Zr2Ni3Si4 [P-3m1] by DFT-PBEsol (remark: doubtful: the average over energy may be far from the value at the Fermi level itself, and can even change the other way) -> electronic DOS in a window of about ±0.2 eV centered on the Fermi energy 0.441 states/eV per atom
InFeIr2 [Fm-3m], on the lattice of MgFeIr2 by DFT-PBEsol -> electronic DOS in a window of about ±0.2 eV centered on the Fermi energy 0.833 states/eV per atom, average v_F 2.215 10⁵ m/s, spin polarisation of the electronic states near the Fermi level -77.96 %, G_VRH 76.94 GPa, Hill-averaged Young's modulus 214.5 GPa, elastic stiffness constant C11 375.8 GPa
A15 V3Si [Pm-3n] by hybrid DFT (HSE06) (remark: doubtful: the average over energy may be far from the value at the Fermi level itself, and can even change the other way) -> electronic DOS in a window of about ±0.2 eV centered on the Fermi energy 0.977 states/eV per atom
PuZn2 [Fd-3m] by DFT (r2SCAN) -> electronic DOS in a window of about ±0.2 eV centered on the Fermi energy 1.445 states/eV per atom, spin polarisation of the electronic states near the Fermi level 63.09 %, largest local spin magnetic moment μ_spin 5.313 μB
Ti3S3Se2Te [P3m1] by MS1 -> electronic DOS in a window of about ±0.2 eV centered on the Fermi energy 0.275 states/eV per atom
cubic Hf₂Rh₆C [Fm3̄m, cubic] by DFT (LDA) -> electronic DOS in a window of about ±0.2 eV centered on the Fermi energy 0.652 states/eV per atom
tetragonal SrNi₂Sn₂ [I4/mmm, tetragonal] by hybrid DFT (HSE06) -> electronic DOS in a window of about ±0.2 eV centered on the Fermi energy 0.465 states/eV per atom
L12 Ni3Sn [Pm-3m], -0.5% biaxial strain in the (001) plane by hybrid DFT (HSE06) (remark: doubtful: the average over energy may be far from the value at the Fermi level itself, and can even change the other way) -> electronic DOS in a window of about ±0.2 eV centered on the Fermi energy 0.330 states/eV per atom
orthorhombic SrPd₂In [Pmma, orthorhombic], (001) biaxial strain, ε = -2% by vdW-DF-cx -> electronic DOS in a window of about ±0.2 eV centered on the Fermi energy 0.406 states/eV per atom
orthorhombic CaYCo₂Si [Imm2, orthorhombic], with the lattice vectors of CaYCo₂Ga by hybrid DFT (HSE06) -> electronic DOS in a window of about ±0.2 eV centered on the Fermi energy 0.477 states/eV per atom
tetragonal Sc₃CoPt₂ [P4/mmm, tetragonal], (001) biaxial strain, ε = +0.75% by OFR2 -> electronic DOS in a window of about ±0.2 eV centered on the Fermi energy 0.429 states/eV per atom
tetragonal Pt₃Ag₅ [P4/mmm, tetragonal] by rMS-RPBEl (remark: doubtful) -> electronic DOS in a window of about ±0.2 eV centered on the Fermi energy 0.734 states/eV per atom
MoPd6Au2 [C2/m] by DFT (r2SCAN) -> electronic DOS in a window of about ±0.2 eV centered on the Fermi energy 0.897 states/eV per atom
tetragonal Nd₂BiO₂ [I4/mmm, tetragonal] by DFT-PBEsol -> electronic DOS in a window of about ±0.2 eV centered on the Fermi energy 2.226 states/eV per atom, spin polarisation of the electronic states near the Fermi level 93.52 %, largest local spin magnetic moment μ_spin 2.896 μB
tetragonal Mo₂Co [I4/mcm, tetragonal] by optB86b-vdW -> electronic DOS in a window of about ±0.2 eV centered on the Fermi energy 1.103 states/eV per atom
hexagonal MgYAu₂ [P6₃/mmc, hexagonal] by SCAN -> electronic DOS in a window of about ±0.2 eV centered on the Fermi energy 0.598 states/eV per atom